{"formula": "TiB2", "sg": "#164", "case": "point defect Mn_Ti, 1 in every 18 substituted", "xc": "HISS", "density of electronic states g(E) within roughly 0.4 eV on either side of the Fermi level [states/eV per atom]": 0.088, "spin polarization P close to the Fermi level [%]": 14.08, "net magnetic moment of the simulation cell (spin only) [Bohr magnetons]": 4.018, "maximum spin magnetic moment on a single atom [Bohr magnetons]": 3.822}
{"formula": "HfZrCTe", "sg": "#164", "case": "point defect Ta_Hf, 1 in every 8 substituted", "xc": "hybrid DFT (HSE06)", "density of electronic states g(E) within roughly 0.4 eV on either side of the Fermi level [states/eV per atom]": 0.239}
{"formula": "IrAg2Zn8", "sg": "#71", "case": "point defect Pt_Ag, 1 in every 8 substituted", "xc": "DFT-PBEsol", "density of electronic states g(E) within roughly 0.4 eV on either side of the Fermi level [states/eV per atom]": 0.266}
{"formula": "SrRh2", "sg": "#194", "xc": "DFT (r2SCAN)", "density of electronic states g(E) within roughly 0.4 eV on either side of the Fermi level [states/eV per atom]": 0.932}
{"formula": "MgSc2Pd4Sn", "sg": "#166", "case": "neutral point defect Va_Sn, 32-atom supercell", "xc": "DFT-PBEsol", "density of electronic states g(E) within roughly 0.4 eV on either side of the Fermi level [states/eV per atom]": 0.524}
{"formula": "Hf5ZrVN7", "sg": "R3m", "xc": "DFT (r2SCAN)", "remark": "not the ground state; doubtful", "density of electronic states g(E) within roughly 0.4 eV on either side of the Fermi level [states/eV per atom]": 0.393}
{"formula": "TiV5Sn2", "sg": "#115", "case": "neutral point defect Va_Sn, 32-atom supercell", "xc": "DFT-PBEsol", "density of electronic states g(E) within roughly 0.4 eV on either side of the Fermi level [states/eV per atom]": 1.187}
{"formula": "Ta4AlS8", "sg": "#216", "case": "vanadium dopant on a Ta site, 25% V doping", "xc": "DFT-PBEsol", "density of electronic states g(E) within roughly 0.4 eV on either side of the Fermi level [states/eV per atom]": 0.467}
{"formula": "Cu2Al3", "sg": "#164", "case": "point defect Ga_Al (6-fold site), 1 in every 18 substituted", "xc": "hybrid DFT (HSE06)", "density of electronic states g(E) within roughly 0.4 eV on either side of the Fermi level [states/eV per atom]": 0.217}
{"formula": "Nb8CN4", "sg": "#123", "case": "point defect P_N, 12.5% P doping", "xc": "DFT (LDA)", "density of electronic states g(E) within roughly 0.4 eV on either side of the Fermi level [states/eV per atom]": 0.571}
{"formula": "VRh2", "sg": "#62", "xc": "DFT-PBEsol", "density of electronic states g(E) within roughly 0.4 eV on either side of the Fermi level [states/eV per atom]": 0.957, "Hill-averaged shear modulus GH [GPa]": 77.70, "E_VRH [GPa]": 212.3, "Hill-averaged Poisson ratio": 0.366, "polycrystalline P-wave velocity [km/s]": 5.892, "polycrystalline shear wave velocity [km/s]": 2.705}
{"formula": "TiCoSi", "sg": "#129", "xc": "DFT (LDA)", "density of electronic states g(E) within roughly 0.4 eV on either side of the Fermi level [states/eV per atom]": 0.760}
{"formula": "Y2CoZn", "sg": "#225", "case": "point defect Cu_Co, 1 in every 8 substituted", "xc": "SG4", "density of electronic states g(E) within roughly 0.4 eV on either side of the Fermi level [states/eV per atom]": 0.717}
{"formula": "Ti2O3", "sg": "#71", "case": "point defect Zr_Ti, 25% Zr doping", "xc": "r²SCAN-L", "density of electronic states g(E) within roughly 0.4 eV on either side of the Fermi level [states/eV per atom]": 0.564}
{"formula": "AgMnSnSe4", "sg": "#74", "case": "point defect Ni_Ag, 1 in every 4 substituted", "xc": "DFT (r2SCAN)", "density of electronic states g(E) within roughly 0.4 eV on either side of the Fermi level [states/eV per atom]": 0.349, "spin polarization P close to the Fermi level [%]": 40.52, "net magnetic moment of the simulation cell (spin only) [Bohr magnetons]": 17.58, "maximum spin magnetic moment on a single atom [Bohr magnetons]": 4.178}
{"formula": "Ba11SrZn12Ga4", "sg": "P1", "xc": "HISS", "density of electronic states g(E) within roughly 0.4 eV on either side of the Fermi level [states/eV per atom]": 0.684}